First-principles data

Calculations on BaGe3 (space group P6_3/mmc) with r²SCAN yield an E_f of -0.39 eV/atom.